DFT results

We ran HSE06 on Ti6CoAg (space group I4/mmm) (remark: without LO-TO splitting) and found that its highest Γ-point phonon frequency is 293 cm⁻¹.